First-principles data

## tetragonal Ir2PdGa3(1 1 0) slab in P4/mmm, 10.3 Å film
GGA-PBEsol results
E_vac − EF: 5.0 eV

## rhombohedral GdZnPO in R-3m
HSE06 hybrid DFT results
net magnetization: 1.8 μB per atom

## CaPd4In2 in P42/mnm, (100) surface, 7.8 Å film
GGA-PBEsol results
E_vac − EF: 3.9 eV

## orthorhombic stannic oxide(0 0 1) slab in Pnma, 16.9 Å film
HISS results
remark: doubtful: it includes the strain energy of another functional's geometry
specific surface energy: 1.0 J/m2

## tetragonal Nb2TiMoC4(1 0 0) slab in I-4m2, 4.4 Å film
HSE06 hybrid DFT results
remark: doubtful: it includes the strain energy of another functional's geometry
specific surface energy: 1.6 J/m2

## monoclinic Al2PN in Cm
r2SCAN meta-GGA results
unit-cell edge length a: 6.056 Å
cell length b: 10.36 Å
c: 5.588 Å

## BaZnOS in Pca21, (110) surface, 10.2 Å film
HSE06 hybrid DFT results
electron affinity (EA): 1.7 eV

## monoclinic LiLa2NbO6(0 1 0) slab in P21/c, 11.5 Å film
HISS results
calculated Eg^dir: 5.524 eV

## monoclinic Rh2In5(1 0 0) slab in C2/m, 13.2 Å film
BEEF-vdW results
average DOS within approximately ±0.2 eV of the Fermi level: 0.452 states/eV per atom

## In2Te in C2/m, (110) surface, 8.2 Å film
DFT-LDA results
remark: doubtful: it includes the strain energy of another functional's geometry
specific surface energy: 0.3 J/m2

## delafossite silver indium oxide in R-3m, In-site Fe (FeIn), 14.3% Fe
PBEsol0 results
calculated energy gap between occupied and unoccupied states: 2.328 eV
total spin magnetic moment of the cell: 1 Bohr magnetons
maximum atom-resolved spin moment: 1.030 Bohr magnetons

## tetragonal Ta8V8Fe5Co3 in P422
r2SCAN+rVV10 results
enthalpy of formation: 0.1 eV per atom

## rhombohedral Au3In3Sn in R-3
r2SCAN meta-GGA results
enthalpy of formation: -0.1 eV per atom

## triclinic Ba2LaRuO6 in P-1, Ba-site Lu (LuBa), 1 in 6
GAM results
remark: not the ground state; doubtful: differences from other cells or methods may come from unequal k-meshes, smearings or other settings
maximum atom-resolved spin moment: 1.909 Bohr magnetons

## Cd3ZnS3Te in P3m1, (11-20) surface, 8.3 Å film
HSE06 hybrid DFT results
specific surface energy: 0.2 J/m2

## monoclinic calcium metatantalate in C2/m
MACE-MPA-0+D3(BJ) (machine-learned potential) results
B0: 100 GPa

## CdHg4Se5 in I-4
DFT-LDA results
remark: doubtful: it includes the strain energy of another functional's geometry
enthalpy of formation: -0.3 eV per atom

## triclinic MnVP2O8F2 in P-1
HSE06 hybrid DFT results
calculated largest eigenvalue gap in the neighborhood of the Fermi level: 2.517 eV
calculated energy gap between occupied and unoccupied states: 2.517 eV
maximum atom-resolved spin moment: 3.486 Bohr magnetons

## Rh2Co4Pt in R3m, (11-20) surface, 6.5 Å film
vdW-DF2 results
average DOS within approximately ±0.2 eV of the Fermi level: 1.405 states/eV per atom
spin polarization near the Fermi level: -26.19 %
maximum atom-resolved spin moment: 1.855 Bohr magnetons

## AgInTe2 in Pna21, (010) surface, 4.5 Å film
DFT-LDA results
remark: doubtful: it includes the strain energy of another functional's geometry
specific surface energy: 0.4 J/m2

## In3GaAl3P7 in Cm, neutral P vacancy (site 7 of 7), 42-atom cell, from the pure elements
SevenNet-0 (machine-learned potential) results
remark: doubtful
energy of formation: 1.2 eV

## Sr6RhPt in P-31c, Al substituting for Pt, 1 in 4
r2SCAN+SOC results
average DOS within approximately ±0.4 eV of the Fermi level: 0.668 states/eV per atom

## Mg5Bi in P-62m, (10-10) surface, 19.2 Å film
GGA-PBEsol results
E_vac − EF: 3.5 eV

## cubic Sc5CuS8 in F-43m
HSE06 hybrid DFT results
calculated largest eigenvalue gap in the neighborhood of the Fermi level: 2.095 eV
calculated energy gap between occupied and unoccupied states: 2.095 eV

## Ag2HfCl6, neutral Hf vacancy in a sheet, 36-atom cell
HSE06 hybrid DFT results
electron affinity (EA): 6.7 eV

## orthorhombic TaVO5 in Pmc21, neutral vanadium-on-Ta antisite, 28-atom cell
HSE06 hybrid DFT results
calculated largest eigenvalue gap in the neighborhood of the Fermi level: 2.665 eV
calculated energy gap between occupied and unoccupied states: 2.665 eV

## MnCo4Pd in P2/m
GGA-PBEsol results
volume per atom: 12 Å³ per atom

## monoclinic Fe5Rh(1 0 0) slab in C2/m, 12.9 Å film
GGA-PBEsol results
net magnetization: 2.3 μB per atom

## cubic UNi4In in F-43m, In-site Ge (GeIn), 1 in 4
r2SCAN meta-GGA results
remark: doubtful: the cells may be in different spin or electronic states, so their differences needn't come from the stated change
spin polarization near the Fermi level: 50.30 %
total spin magnetic moment of the cell: 1.192 Bohr magnetons

## Fe4Al3, slab model of the (001) surface, about 10 Å thick ({100} on the underlying cubic axes), with Ga for the outermost Al
r2SCAN meta-GGA results
E_vac − EF: 4.1 eV

## trigonal RuNi2Al3 in P-3m1, neutral Ni-site vacancy (VNi), 36-atom cell
r2SCAN meta-GGA results
average DOS within approximately ±0.4 eV of the Fermi level: 0.441 states/eV per atom

## LiSr2RuO6 in I4/m
SevenNet-l3i5 (machine-learned potential) results
elastic constant C44: 18.91 GPa
Poisson's ratio (Hill): 0.398
speed of sound (longitudinal, polycrystalline): 4.998 km s⁻¹
polycrystalline transverse sound velocity: 2.055 km s⁻¹
θD from elastic constants: 299.9 K